Computed values

According to r2SCAN, rhombohedral VPbO<sub>2</sub> in #166 (remark: doubtful: the cells may be in different spin or electronic states, so their differences needn't come from the stated change) has a density of states within about 0.2 eV of the Fermi energy of 0.500 states/eV per atom, an average v<sub>F</sub> of 3.112 10⁵ m/s and a spin polarisation near the Fermi level of 85.27 %.
According to AM05+SOC, tetragonal Mg<sub>4</sub>HfAg in #123 has a density of states within about 0.2 eV of the Fermi energy of 0.562 states/eV per atom.
At the HSE06 level, rhombohedral V<sub>2</sub>ZnN in #166 (at the lattice parameters of Ti<sub>2</sub>ZnN) shows a density of states within about 0.2 eV of the Fermi energy of 0.457 states/eV per atom and an average v<sub>F</sub> of 4.032 10⁵ m/s.
According to optB88-vdW, orthorhombic Ni<sub>5</sub>Al<sub>3</sub> in #65 has a density of states within about 0.2 eV of the Fermi energy of 0.509 states/eV per atom.
According to rev-vdW-DF2, Zr4PtCu in I422 has a density of states within about 0.2 eV of the Fermi energy of 1.066 states/eV per atom.
At the HSE12s level, Ir3Ru in Pm-3m shows a density of states within about 0.2 eV of the Fermi energy of 0.595 states/eV per atom.
According to BEEF-vdW, tetragonal Fe<sub>6</sub>AlGe in #123 has a density of states within about 0.2 eV of the Fermi energy of 0.482 states/eV per atom, a spin polarisation near the Fermi level of -61.24 % and a highest spin magnetic moment among all atomic sites of 2.348 μ_B.
At the HSE12 level, YNiGe2 in R-3m shows a density of states within about 0.2 eV of the Fermi energy of 0.220 states/eV per atom and an average v<sub>F</sub> of 8.164 10⁵ m/s.
According to r2SCAN, tetragonal Mg<sub>2</sub>Y<sub>3</sub>Sc in #123 (under uniaxial strain of +3% in the [100] direction, other dimensions fixed) has a density of states within about 0.2 eV of the Fermi energy of 1.415 states/eV per atom, an energy relative to the unstrained structure of 5.135 meV per atom and a uniaxial stress (+ tensile, − compressive) of 1.841 GPa.
At the LDA level, cubic Ir<sub>2</sub>Si in #225 shows a density of states within about 0.2 eV of the Fermi energy of 0.830 states/eV per atom and an average v<sub>F</sub> of 6.552 10⁵ m/s.
At the BEEF-vdW level, PdNiSi in P4/nmm shows a density of states within about 0.2 eV of the Fermi energy of 0.148 states/eV per atom.
At the AM05 level, hexagonal LiMg in #187 shows a density of states within about 0.2 eV of the Fermi energy of 0.482 states/eV per atom, a polarization-averaged intraband plasma energy of 6.927 eV, an in-plane Drude plasma frequency of 7.331 eV, a Drude plasma energy ħω_p along the c axis of 6.040 eV, a product of resistivity and electron mean free path, averaged over directions of 9.474 10⁻¹⁶ Ω m² and a basal-plane ρλ of 8.432 10⁻¹⁶ Ω m².